Simulation summary

crystal  space group  case  theory  remark  theoretical band gap [eV]  experimental value
NbNi<sub>3</sub> intermetallic  -  film with its surfaces parallel to the (001) planes, about 14 Å thick, with Ta for the outermost Nb  HSE06  -  0.00  -
Mn  Cmcm  (001) surface, 13.1 Å film  HSE06  doubtful  0.00  bulk Mn (phase not stated): band gap = 0 eV (a metal, no gap)